DFT results

compound  space group  case  functional  HSE06 tin donor ionization energy [eV]  defect acceptor ionization energy E$_A$ − E$_V$ calculated with HSE06 [eV]  HSE06 depth of the defect's deepest level from the nearer band edge [eV]
ScAlSe3  Pnma  Sn_Al  the study of a defect in HSE06 (with r2SCAN's lattice and size correction)  1.02  1.64  1.02